- Sr$_{2}$Zn$_{2}$O$_{2}$SeS (space group P3m1), N-on-Se substitution (N$_\text{Se}$), optimal growth conditions for forming the defect: r2SCAN with HSE06 band edges (remark: further charges may be stable) defect formation energy at mid-gap 2.04 eV
- MgZn$_{2}$S$_{3}$ (space group Imm2), Mg vacancy defect (Vac$_\text{Mg}$), optimal growth conditions for forming the defect: r2SCAN with HSE06 band edges defect formation energy at mid-gap 1.46 eV
- Ca$_{6}$Sb$_{2}$AsP (space group P2$_{1}$/c), Sb vacancy defect (Vac$_\text{Sb}$), optimal growth conditions for forming the defect: r2SCAN+rVV10 with HSE06 band edges defect formation energy at mid-gap 1.89 eV
- C15H10Cl2O (space group P-1), Cl vacancy, site 2i at 0.07 0.94 0.11, in equilibrium with the phases into which the crystal would decompose: r2SCAN+rVV10 with HSE06 band edges (remark: further charges may be stable) defect formation energy at mid-gap 2.12 eV